DFT results

formula & symmetry & case & theory & result \\
\hline
Ti2Zr2HfN5 & C2/m, #12 & (001)-plane biaxial strain: +1% & PBE & V/N 11.3 Å³/atom \\
YLu3Ni4Sb4 & P-43m & at 9 GPa & MACE-MPA-0 (machine-learned potential) & lowest Γ-point phonon frequency excluding acoustic modes (imaginary reported as negative) 89.19 1/cm \\
SnHfSr2O6 & C2/m, #12 & - & PBE & lowest Γ-point phonon frequency excluding acoustic modes (imaginary reported as negative) 69.82 1/cm \\
Si3Ge2Sn & P3m1, #156 & +2% strain along [1-100], no Poisson relaxation & PBEsol & average DOS within approximately ±0.2 eV of the Fermi level 0.068 states/eV per atom \\